DFT results

the gas-phase dissociation TeMe(NHtBu)⁺ → TeMe⁺ + NHtBu / ωB97M-V//ωB97X-D3(BJ) (remark: not checked against measurements; the ion is at best metastable) / 0 K dissociation energy: 3.19 eV
C54 TiSi2 with Zn substituted on Ti sites at the (131) twin boundary, Γ = 1/0.73 atoms/nm², orthorhombic axes labelled so that a < b < c / DFT (PBEsol) (remark: not checked against measurements) / impurity segregation energy at the most favourable site with respect to a substitutional lattice site in bulk TiSi2 (negative = exothermic): -0.67 eV
bare, unpassivated (10-10) GaN, surface N atom (bonded to 3 Ga, and to Si of the adsorbate; level with the adsorbate-free surface's top heavy atom; one of 2 alike) beside reacted Si2H6 (split into H4Si2 (on N) and 2 × H (on Ga)), surface coverage 1.01 nm⁻² / r2SCAN on r2SCAN+rVV10 geometries (remark: other products may be lower) / ground-state Bader charge of N: -1.88 e / Bader charge of N with the core hole (hole charge included): -1.51 e
clean Ta(110) single-crystal surface, ordered monolayer of the phosphonic acid C10H6F17O3P (R-PO(OH)2 → RPO3H* + ½ H2, R = 1H,1H,2H,2H-perfluorodecyl), 3.26 × 10¹⁴ molecules/cm², 1 per cell / optB88-vdW on rev-vdW-DF2 geometries (remark: this kind of calculation missed its lab check; such changes were mostly too negative; noisy by about 0.05 eV) / overlayer-induced change in work function ΔW: -2.16 eV
the (30-34)[1-210] symmetric tilt grain boundary in hcp Zr / PBEsol + Landauer transport (remark: the same calculation in r2SCAN missed its lab check) / area-normalized resistance: 2.84 fΩ m² / 1 − T̄ (T̄ = mean electron transmission probability): 61.3 % / areal Landauer conductance: 0.2156 ×10¹⁵ S/m²
a-InGaZnO4 obtained at a quenching rate of 3 K ps⁻¹, O atom (bonded to 2 In and 2 Zn; 3.27 Å from the defect) at an O vacancy (charge +2; the missing O was bonded to 2 Ga and 2 Zn; nearest metals Ga at 2.1 Å, Zn at 2.2 Å, Zn at 2.3 Å, Ga at 2.4 Å and In at 3.4 Å) / LAK on r2SCAN geometries (remark: such values missed their lab check; a learned potential made the glass; the sign means little, as η is near 1) / ¹⁷O C_Q: -1.88 MHz
substitutional F at the O site in a-InGaZnO with In:Ga:Zn = 1:4:1, O site, first coordination shell in the undefected structure: 3 Ga at 1.81, 1.93, 1.94 Å / HSE06 (relaxed in HSE06) (remark: a learned potential made the glass; not checked against measurements; one site in one model) / Fermi level, counted upwards from the conduction band minimum, at which the ion takes two electrons and parts into a neutral O vacancy and a distant ion (charge +1): 0.16 eV
cubic Y2O3 (Ia-3, No. 206), nickel-on-yttrium substitution (NiY), Y site surrounded by 6 O atoms averaging 2.28 Å away, m_tot(q = -2) = 1 μB, m_tot(q = -3) = 0 μB, q = -3 not in its ground-state configuration / HSE06 hybrid DFT (remark: it has rearranged away from the named sites; a lower electronic state was found; one charge would lose its carrier to a band; one vibration describes it poorly; such values missed their lab check) / Huang-Rhys parameter for charge state -2, from the relaxed geometry of charge state -3: 47 / 1D effective phonon energy ħΩ, charge -2, -2/-3 CCD: 26 meV / Huang-Rhys parameter for charge state -3, from the relaxed geometry of charge state -2: 63 / 1D effective phonon energy ħΩ, charge -3, -2/-3 CCD: 23 meV
H2 adsorbed on Ru(0001) precovered with 1.9 Me-amd per nm², 1.59 nm² cell, Me-amd: N,N'-dimethylacetamidinate / RPBE//rev-vdW-DF2 (remark: the same calculation in rev-vdW-DF2 missed its lab check on clean surfaces; it may split as it lands; the clean surface's cell may differ in width) / coverage-induced change in adsorption energy from the clean surface (positive if weaker): 0.15 eV
In vacancy in the interface region of Al2O3 on In-terminated InP(001), 9.4 Å into the InP from interface 2, the lower cation-terminated (001) face of InP against Al2O3, at a site bonded to 4 P / HSE06 hybrid DFT (remark: one site in one model; a metastable level; this method missed its lab check) / Fermi level position above the InP VBM where the stable charge state changes between -2 and -3: 1.01 eV / depth of the (-2/-3) level below the InP conduction band minimum: 0.31 eV / trap energy E_T − E_V for the -2/-3 transition, with respect to the a-Al2O3 valence band: 2.23 eV / conduction band minimum of amorphous Al2O3 minus the (-2/-3) charge transition level: 3.21 eV
exchange reaction SiH2I2(g) + SiCl(CH3)3(g) → SiH2ClI(g) + SiI(CH3)3(g) / ωB97X-D3(BJ) / ΔS‡ (298 K, 1 bar, singlet path, vs. separated reactants): -170.7 J/(mol K) / vibrational zero-point component of Δ‡H on the singlet PES referenced to the separated reactants: 3.9 kJ mol⁻¹
O-deficient, Sr-doped monoclinic Hf0.5Zr0.5O2 (P21/c), 3.12% of cation sites holding Sr and 1.56% of O sites empty for charge neutrality, Zr16Hf15SrO63 SQS supercell, one configuration, matched to the polar phase's (001) plane at 0% biaxial strain, own lowest-energy orientation / HSE06 on r2SCAN+rVV10 geometries (remark: not checked against measurements) / offset of the highest occupied level from that of the polar Pca2_1 film, aligned at the anions: -0.03 eV / CBM relative to the polar Pca21 film's CBM, anion-aligned: 0.17 eV
third transition state in the aqueous cleavage of the Si-O bond of Si(OH)3-OAs(OH)2 (a cluster model of arsenic-doped oxide) by HF with H3PO4, 3 further explicit waters, etchant at 1 mol/L, its parts already together, associative path; at this point: Si-O breaks / B3LYP-D4/C-PCM / Si–O distance to the leaving group: 2.125 angstrom / magnitude of the imaginary frequency ν‡: 97 cm⁻¹
initially bare Ag(111), after adsorbing 13.9 O per nm², removal of one surface atom as AgO(g), 0.86 nm² cell / RPBE//r2SCAN+rVV10 (remark: not checked against measurements; a rebuilt layer, which a real surface needn't reach; an upper bound) / energy cost of removal at the easiest site found, with any ligands abstracted from the surface: 3.32 eV
B4 GaN with 8.33% P occupancy of the anion site, relaxed lattice, Ga48P4N44 simulation cell / HSE06 hybrid DFT (remark: not checked against measurements) / piezoelectric coupling coefficient k_t^2: 1.3 %
W at the Σ5 (001) twist grain boundary in fcc Ir, substituting on the most open Ir site, one solute atom per 0.74 nm² / r2SCAN meta-GGA (remark: this method missed its lab check) / segregation energy from substitutional solution in bulk iridium (negative when the solute is bound): 0.30 eV
amorphous SiO2 with one OH group per six Si atoms (Si36O75H6 model), one NO molecule, single-cell bottleneck, center-to-nearest-atom distance 2.35 Å in the pristine glass, closest approach 2.58 Å between N and O / r2SCAN+rVV10 (remark: not checked against measurements; the glass is a bond-switching model; the search can miss sites where the gas takes an electron or reacts) / gas permeation barrier, taken as the maximum insertion energy along the easiest path through the glass with respect to the free gas: 0.06 eV / diffusion barrier (highest point on the lowest-barrier path through the glass, relative to the lowest-energy site): 0.44 eV / permeation-barrier zero-point correction ΔE_ZPE: 0.04 eV
OH-terminated amorphous SiO2 (4.1 OH nm⁻²), Mo atom (in Cl3Mo; bonded to 3 Cl, and to 2 O of the surface) of the adsorbed product of the step O-H* + O-MoCl4* → (O)2MoCl3* + HCl (earlier: MoCl5 binds at O-H and loses Cl as HCl), surface coverage 0.69 nm⁻² / r2SCAN on r2SCAN+rVV10 geometries (remark: one small patch, and a learned potential made the glass; the surface is metastable, as it has a lower form; the product may have lower forms) / ground-state Bader charge of Mo: 2.32 e / Mo atomic spin moment (ground state): 0.82 Bohr magnetons
Pt-Al compound Pt2Al3 (P-3m1, No. 164), isolated [0001] nanowire with a diameter of 0.44 nm, made, 5 atoms per unit cell, composition Al3Pt2, T = 300 K, transport along the wire axis / RPBE on rescaled r2SCAN geometries (remark: not checked against measurements; very sensitive to the Fermi level) / ballistic conductance G_b: 1.11 G₀ / specific ballistic conductance G_b/A: 0.544 ×10¹⁵ S/m² / ballistic conductance per unit area relative to bulk: 1.68 / relative conductivity σ/σ_bulk (constant-τ approximation, same τ for both): 1.87
amorphous In-Ga-Zn-O (In:Ga:Zn = 4:1:1), O atom (bonded to 2 In and 1 Ga; 2.82 Å from the defect) at interstitial H (charge -1; as a hydroxyl; nearest metals Ga at 2.4 Å, In at 2.7 Å, In at 2.7 Å, In at 2.9 Å and In at 3.1 Å) / r2SCAN meta-GGA (remark: not checked against measurements; a learned potential made the glass; metals trap two of the electrons, and in HSE06 such forms are almost never as stable as charge +1; includes a lasting rearrangement of the glass; without the cell's charged background, about 0.2 eV higher per unit of positive charge; with the core hole its sign may differ) / initial-state oxygen 1s core-electron binding energy minus its mean value in the film without defects: 0.65 eV / O 1s BE shift (initial state only, same atom, defective minus pristine): 0.30 eV
one extra W atom in porous carbon-doped silicon oxide (SiCOH) with two methyl groups for each three Si, q = +1 e, averaged over the simulation cells / r2SCAN meta-GGA (remark: not checked against measurements; the glass is a bond-switching model; a saddle is unconfirmed; an electronic state is unsure; a lower path may be missing) / diffusion barrier for 10 Å of travel starting at the global-minimum site: 2.54 eV
NiSi(010) (Pnma, b < a and b < c) with 0.9 O atoms per nm² adsorbed on the clean surface, 1.13 nm² surface cell / RPBE//r2SCAN+rVV10 (remark: a rebuilt layer, which a real surface needn't reach; the starting surface has a lower form) / E_vac − E_F: 4.74 eV / modification-induced work function change, ΔΦ: 0.19 eV
Ruddlesden-Popper phase Ba4Zr3O10, (001) growth plane, -2% equibiaxial strain, Cmce, ideal Ruddlesden–Popper axes a ≤ b / PBEsol on r2SCAN+rVV10 geometries (remark: this method missed its lab check; the Ruddlesden-Popper cell can't hold tilts that may lower it) / ε_∞ along a: 4.76 / ε_∞ along b: 4.76 / ε_∞ (E ∥ c): 4.78
alpha-Al2O3 (R-3c, No. 167), hafnium–silicon complex (HfAl–SiAl), ground-state configuration in each charge state / DD-r2SCAN (remark: not checked against measurements) / (-2/0) thermodynamic transition level above the valence band edge: 8.73 eV / ∂(ε(0/-2) − E_VBM)/∂P: 29 meV/GPa / rate of change with pressure of E_C − E_T for the (0/-2) level: 21 meV/GPa
beta-Ga2O3 (C2/m), Fe on Ga's site next to interstitial H, charge 0, spin 2, on the Ga site with 6 O at a mean 2.00 Å, about C1 symmetry, nucleus: O with 2 Ga at 1.81 to 1.82 Å and 1 Fe at 1.99 Å, 1.99 Å from the atom with the most spin / HSE06 hybrid DFT / ¹⁷O A_iso: -12.4 MHz / ¹⁷O anisotropic hfi parameter (A∥ − a)/2: -1.06 MHz / ¹⁷O NQCC: 5.96 MHz / EFG asymmetry (V_xx − V_yy)/V_zz: 0.37 / net unpaired spin inside the atomic Voronoi polyhedron: 0.061 electrons / s-projected spin magnetization within the atom's PAW sphere: 0.005 electrons
4H-polytype SiC, (0001) surface with bilayer steps, remaining dangling bonds terminated by H, reaction H(g) + CH3* → CH4(g) (abstraction by a radical) at a surface C atom at a step's edge, with an H-terminated C neighbour, 2.62 nm² supercell / HSE06-D3(BJ)//r2SCAN+rVV10 (remark: not checked against measurements) / energy of adsorption before reaction, with negative values for bound states: 0.00 eV / reaction energy from separated reactants to adsorbed products, before desorption: -1.40 eV / energy needed to release the adsorbed product into the gas phase: 0.18 eV
wurtzite-structure ZnO with 12.5% cation-site occupancy by gallium and 6.25% charge-compensating metal-site vacancies, σ = 0, single SQS configuration, Zn39Ga6O48 / DFT-LDA (remark: not checked against measurements) / piezoelectric coupling coefficient k_t^2: 9.7 %
system of one Se atom and a single unsupported 1H-MoS2 sheet without defects, as landed / r2SCAN+rVV10 / highest harmonic vibrational frequency of the guest (sheet fixed): 255 cm⁻¹
rutile GeO2 (P42/mnm, No. 136), gallium–silicon complex (GaGe–SiGe), charge 0, spin 1/2, about Cs symmetry, nucleus: O with 1 Si at 1.84 Å, 1 Ge at 2.05 Å and 1 Ga at 2.08 Å, with the most spin / HSE06 hybrid DFT / ¹⁷O A-tensor eigenvalue of smallest magnitude: 64.2 MHz / principal component of A(¹⁷O) with the second-largest magnitude: 64.9 MHz / principal component of A(¹⁷O) with the largest absolute value: -298 MHz / core contribution to the ¹⁷O Fermi contact term: 103 MHz
amorphous In-Ga-Zn-O (In:Ga:Zn = 1:1:4), Ga atom (bonded to 4 O at 1.81 to 1.87 Å), quenched sample no. 6, free of defects / r2SCAN with semicore states (remark: such values missed their lab check; a learned potential made the glass) / ⁷¹Ga quadrupolar coupling constant C_Q: 13.0 MHz
Ge(100)(2×1) with two Br atoms per dimer (one on each Ge), etch step (*Ge)GeBr3 + HBr(g) → *GeH + GeBr4(g) (HBr breaking the last Ge-Ge back bond; once the site has reacted with 2 HBr), 1.28 nm² surface cell / r2SCAN+rVV10 (remark: this method missed its lab check on barriers; a barrierless path may exist; a higher saddle may lie on the way; includes the strain of a crowded layer; the saddle covers only a later part of the step) / activation energy E_a with respect to the adsorbed reactant state: 0.63 eV / transition-state energy minus the sum of the isolated reactant energies: 0.44 eV / overall energy barrier (largest increase from any state to a subsequent one, including desorption): 0.63 eV
reaction MoH2Cp2* → MoH2(cyclo[CCHCHCHCH])(Cp)* + H* on Mo(321) precovered with 10.8 O per nm², surface cell area 1.67 nm² / r2SCAN+rVV10//rev-vdW-DF2 (remark: the same calculation in rev-vdW-DF2 missed its lab check on clean surfaces' barriers; an adsorbate's ring lies on the surface, and has nearly left its metal; an adsorbed state may be short-lived; it may split as it lands; the barrier may be too low, as DFT didn't follow the whole path; the path may rise further; only an estimate, as no saddle converged) / E_TS − E_IS, with the adsorbed reactant as initial state: 0.45 eV